Computed values

crystal & space group & theory & remark & result \\
\hline
MgCoGaO$_{4}$ & Imma, No. 74 & MACE-MPA-0 (machine-learned potential) & without LO-TO splitting & highest zone-center phonon frequency 629 cm⁻¹ \\
V6RuCo & Pm-3 & r²SCAN & - & formation energy -0.22 eV per atom \\